Simulation summary

formula & space group & method & ε_2^inter(3 eV) & ε_2^inter(5 eV) \\
\hline
iridium zinc boride (Ir₂ZnB₂) & I4/mmm & DFT-r2SCAN & 16 & 9.4 \\